Task: estimate the GGA-PBEsol result for ordered Sc<sub>0.5</sub>Ga<sub>0.5</sub>N (R-3m, No. 166) (under biaxial strain of +2% in the (0001) plane, other dimensions fixed).
Answer: average nearest-neighbour interatomic distance 2.193 angstrom, minimum first-shell distance around Sc 2.226 angstrom and longest Sc bond length in the first coordination shell 2.226 angstrom

Task: estimate the GGA-PBEsol result for Al<sub>2</sub>ScN<sub>3</sub> (I-4m2, No. 119) (lattice parameters set to GaAl<sub>2</sub>N<sub>3</sub> values).
Answer: average nearest-neighbour interatomic distance 1.890 angstrom and average nearest-neighbor distance at the 4-coordinate Sc site 2.014 angstrom

Task: estimate the GGA-PBEsol result for AlInNSb (R3m, No. 160) (lattice parameters set to InGaNSb values).
Answer: average nearest-neighbour interatomic distance 2.156 angstrom and average distance from the Al site to its first coordination shell 1.863 angstrom

Q: What does GGA-PBEsol give for ordered Hf<sub>0.5</sub>Zr<sub>0.5</sub>MoN<sub>2</sub> (P4/mmm, No. 123) (lattice parameters set to HfZrTi<sub>2</sub>N<sub>4</sub> values)?
A: The average nearest-neighbour interatomic distance is 2.177 angstrom and the average nearest-neighbor distance at the 6-coordinate Mo site is 2.196 angstrom.